When CuCo2Ni (R-3m) is calculated with revPBE, the density of states within about 0.2 eV of the Fermi level is 1.008 states/eV per atom, the mean Fermi velocity is 3.178 10⁵ m/s, the spin polarisation near the Fermi level is -69.06 % and the largest spin moment on one atom is 1.664 μB.
When CoNiIn2 (P4/mmm) (+1% biaxial strain in the (100) plane) is calculated with WC, the density of states within about 0.2 eV of the Fermi level is 0.567 states/eV per atom, the mean Fermi velocity is 4.582 10⁵ m/s, the spin polarisation near the Fermi level is -0.36 % and the largest spin moment on one atom is 0.529 μB.